Computed values

Q: What does DFT (PBEsol) give for Ba3Mg3CuHg2 (P-62m)?
A: The V/N is 30.0 Å3/atom.

Q: What does r²SCAN+rVV10 give for Cs₂Te (caesium telluride) (Fm3̄m, #225)?
A: The volumetric mass density is 3.76 g/cm³ and the cohesive energy per atom is 2.59 eV per atom.
Experimentally, Cs2Te (Pnma) has a density of 4.3 g/cm³ (pycnometric).